crystal, space group, case, method, remark, surface energy σ [J m⁻²]
CdCr2Te4(311) surface, "Fd-3m, cubic", -, DFT (r2SCAN), -, 0.53
Sr2CaAs2, Ibam, (121) surface, r2SCAN+rVV10, -, 0.72
Li2SnTeO6, Pnn2, (102) surface, DFT (r2SCAN), may be polar, 1.38
INaNi2O6(10-11) surface, "R3, rhombohedral", -, r2SCAN+U, -, 0.95
hexagonal GaO3Y(11-20) surface, "P63cm, hexagonal", -, DFT (r2SCAN), -, 0.89
Ta3Al, Cmcm, (110) surface, DFT (r2SCAN), -, 2.39
O4SnZr(310) surface, "Cmmm, orthorhombic", -, r2SCAN+rVV10, -, 1.68
NNbZr(001) surface, "P4/nmm, tetragonal", -, DFT-PBEsol, -, 1.89
Ca2GePd2(110) surface, "Fdd2, orthorhombic", -, DFT (r2SCAN), -, 1.05
Bi2GeTe4(0001) surface, "R-3m, rhombohedral", -, r2SCAN+rVV10, -, 0.15
FO6SbTa2(211) surface, "Imma, orthorhombic", -, DFT (r2SCAN), perhaps lowered by a distortion, 0.45
In3S4(311) surface, "Fd-3m, cubic", -, DFT (r2SCAN), -, 0.17
AsSe5Tb5(20-1) surface, "C2/m, monoclinic", -, r2SCAN+rVV10, -, 0.77
HfW(210) surface, "Pm-3m, cubic", -, DFT (r2SCAN), -, 2.28
GeMg2S4(110) surface, "I-4, tetragonal", -, DFT (r2SCAN), may be polar, 0.94
cubic Laves phase CaPt2(311) surface, -, -, DFT (r2SCAN), -, 1.42
CGaNb2 MAX phase(10-11) surface, "P63/mmc, hexagonal", -, DFT (r2SCAN), -, 2.25
BErNiRh2(212) surface, "P4/mmm, tetragonal", no spin, DFT (r2SCAN), -, 2.35
ZrAl3-type Pd3In, I4/mmm, (114) surface, DFT (r2SCAN), -, 1.32
Ag3CsTe3(221) surface, "Pm-3n, cubic", -, DFT (r2SCAN), -, 0.25
Nd3Rh3Si(011) surface, "Cmcm, orthorhombic", -, DFT (r2SCAN), -, 1.20
Ag4Al8Ca(100) surface, "I4/mmm, tetragonal", -, DFT (r2SCAN), -, 0.89
KNb4O6(001) surface, "P4/mmm, tetragonal", -, DFT (r2SCAN), -, 0.88
Mg4NaSn2(100) surface, "P42/mnm, tetragonal", -, DFT (r2SCAN), -, 0.55